DFT results

## SrSc7As4S4 [Cmmm, orthorhombic]
DFT-r2SCAN results
specific surface energy of the easiest face in its most favourable termination: 0.54 J/m^2
work function Φ for the most stable facet and termination: 1.73 eV

## Ca2MgIr2 [P4/mbm, tetragonal]
DFT-r2SCAN results
formation energy: -0.33 eV per atom

## InAl2Sb3 [Cmc21]
r2SCAN+rVV10 results
net spin moment: 0.00 μB per atom

## BaMg2CdAl2Ge2O10F2 [C2]
DFT-HSE06 results
calculated VBM–CBM gap: 4.97 eV

## Zr4Ni4SnGe3 [P-43m, cubic]
r2SCAN+rVV10 results
formation energy: -0.82 eV per atom

## Hf3Tl2C2 [C2/m]
DFT-r2SCAN results
formation energy: -0.65 eV per atom

## CsAgZnGeP4 [I-4, tetragonal]
r2SCAN+rVV10 results
formation energy: -0.24 eV per atom

## SnGe3S6 [P21, monoclinic]
DFT-r2SCAN results
formation energy: -0.39 eV per atom

## LaZnAsO [R-3m, rhombohedral]
DFT-r2SCAN results
atomic volume: 19.5 Å³ per atom

## Hf16C15 [R-3m, rhombohedral], (10-14) slab
DFT-r2SCAN results
surface formation energy: 1.88 J/m^2

## SbSiN [Pca21], (010) surface
DFT-r2SCAN results
surface formation energy: 0.05 J/m^2

## ScGaS3 [P31c, trigonal]
DFT-HSE06 results
calculated E_g (direct): 2.26 eV